Q: What does r2SCAN+rVV10 give for NiSrSi2(11-20) (R3m) (7.8 Å thick film)?
A: The mean density of states in a window of roughly ±0.2 eV centred on E_F is 0.491 states/eV per atom.

Task: estimate the OFR2 result for VCo3 (Pm-3m).
Answer: mean density of states in a window of roughly ±0.2 eV centred on E_F 0.728 states/eV per atom and average Fermi velocity 2.905 10⁵ m/s

Q: What does PBEsol give for Ni2Ru2Mo (I4mm)?
A: The mean density of states in a window of roughly ±0.2 eV centred on E_F is 1.176 states/eV per atom, the G_VRH is 121.7 GPa, the E_Hill is 318.9 GPa, the elastic stiffness coefficient c11 is 449.0 GPa, the elastic stiffness coefficient c12 is 174.3 GPa and the elastic stiffness coefficient c13 is 229.1 GPa.

Task: estimate the r2SCAN+SOC result for VNb3N4(11-20) (P3m1) (7.8 Å thick film).
Answer: mean density of states in a window of roughly ±0.2 eV centred on E_F 0.387 states/eV per atom

Q: What does HSEsol give for AlV2N(11-20) (P63/mmc) (4.3 Å thick film)?
A: The mean density of states in a window of roughly ±0.2 eV centred on E_F is 0.163 states/eV per atom.

Task: estimate the HSE06 result for a (001) surface slab of Ga5Au2 (~10 Å thick, indexed on the ordered crystal's axes).
Answer: mean density of states in a window of roughly ±0.2 eV centred on E_F 0.266 states/eV per atom

Q: What does HSE06 give for a (11-20) surface slab of Pd2AsTe (~8 Å thick, outermost Te replaced by S) (remark: doubtful)?
A: The mean density of states in a window of roughly ±0.2 eV centred on E_F is 0.316 states/eV per atom.

Q: What does HSE06 give for RhHf3S6 (R-3)?
A: The mean density of states in a window of roughly ±0.2 eV centred on E_F is 0.433 states/eV per atom.

Task: estimate the rVV10 result for NiRu2 (Cmcm).
Answer: mean density of states in a window of roughly ±0.2 eV centred on E_F 1.140 states/eV per atom

Q: What does r2SCAN+SOC give for IrSi(010) (P21/c) (15.9 Å thick film)?
A: The mean density of states in a window of roughly ±0.2 eV centred on E_F is 0.238 states/eV per atom.

Q: What does mBEEF give for D019 Ir3Mo?
A: The mean density of states in a window of roughly ±0.2 eV centred on E_F is 0.564 states/eV per atom.

Task: estimate the r²SCAN result for the (110) surface of Li2NiIn (F-43m) (8.7 Å film).
Answer: mean density of states in a window of roughly ±0.2 eV centred on E_F 0.531 states/eV per atom

Q: What does PBEsol give for the (100) surface of SrAg3Ga2 (C2/m) (14.8 Å film)?
A: The mean density of states in a window of roughly ±0.2 eV centred on E_F is 0.418 states/eV per atom.

Q: What does PBEsol give for AuV8 (I4/mmm)?
A: The mean density of states in a window of roughly ±0.2 eV centred on E_F is 0.988 states/eV per atom.

Q: What does HSE06 give for the (11-20) surface of Ti2Ni3Si4 (P-3m1) (3.8 Å film)?
A: The mean density of states in a window of roughly ±0.2 eV centred on E_F is 0.462 states/eV per atom.

Task: estimate the SCAN+rVV10 result for ULi2N2(10-11) (P-3m1) (10.5 Å thick film).
Answer: mean density of states in a window of roughly ±0.2 eV centred on E_F 0.744 states/eV per atom, electron spin polarization in an energy window around E_F 99.94 % and largest local spin magnetic moment μ_spin 1.927 μB